Simulation summary

According to PET-OMAD-S (machine-learned potential), Ga2AlP3 (space group I-4m2) has a mean κ<sub>lat</sub> (T = 300 K) of 42.85 W m-1 K-1, a phonon thermal conductivity perpendicular to the c-axis at 300 K of 46.12 W m-1 K-1 and an isotopically pure lattice thermal conductivity κ<sub>pure</sub> at 300 K, averaged over x, y and z of 43.89 W m-1 K-1. Experimentally, SiO2 (amorphous, fused silica) has a thermal conductivity of 1.4 W/(m K) (bulk). Experimentally, SiO2 (phase not stated) has a thermal conductivity of 6.21 W/(m K) (single crystal, in the basal plane, 300 K). Experimentally, SiO2 (α-quartz, P3121) has a thermal conductivity of 10.4 W/(m K) (single crystal, along c, 300 K). According to PBEsol, beta-cristobalite SiO<sub>2</sub> (space group I-42d, No. 122) (remark: doubtful) has a mean κ<sub>lat</sub> (T = 300 K) of 11.19 W m-1 K-1, a phonon thermal conductivity perpendicular to the c-axis at 300 K of 11.65 W m-1 K-1, a c-axis lattice thermal conductivity at 300 K of 10.28 W m-1 K-1 and an isotopically pure lattice thermal conductivity κ<sub>pure</sub> at 300 K, averaged over x, y and z of 11.21 W m-1 K-1.